Crystal  System  Theory  Remark  Result
amorphous InGaZnO4 (cooled at 3 K/ps)  Ga atom (bonded to 4 O at 1.81 to 1.86 Å), defect-free, quenched sample 4  HSE06 on r2SCAN geometries  such values missed their lab check; a learned potential made the glass  ⁷¹Ga quadrupolar coupling constant C_Q -15.2 MHz
amorphous In-Ga-Zn oxide (In:Ga:Zn = 1:3:2)  Ga atom (bonded to 3 O and 1 H; to 4 O without the defect; 1.74 Å from the defect) at an O vacancy holding two H (charge +2; as one H on metal and a hydroxyl; the missing O was bonded to 2 Ga and 1 Zn; nearest metals Ga at 1.9 Å, Ga at 2.0 Å, Zn at 2.9 Å, Ga at 3.3 Å and Ga at 3.3 Å)  LAK on r2SCAN geometries  such values missed their lab check; a learned potential made the glass  ⁷¹Ga quadrupolar coupling constant C_Q 25.2 MHz
am-Ga<sub>2</sub>O<sub>3</sub>  Ga atom (bonded to 5 O at 1.84 to 2.01 Å), quenched structure 4, no defects  r²SCAN  such values missed their lab check; a learned potential made the glass  ⁷¹Ga quadrupolar coupling constant C_Q -10.5 MHz; quadrupole asymmetry parameter η 0.62
amorphous In-Ga oxide (In:Ga = 1:1)  Ga atom (bonded to 4 O; 3.32 Å from the defect) at an O vacancy holding two H (charge 0; as two H on metals; the missing O was bonded to 1 In and 2 Ga; nearest metals Ga at 1.9 Å, Ga at 2.0 Å, In at 2.2 Å, In at 3.5 Å and Ga at 3.7 Å)  r²SCAN  such values missed their lab check; a learned potential made the glass  ⁷¹Ga quadrupolar coupling constant C_Q 24.3 MHz; quadrupole asymmetry parameter η 0.62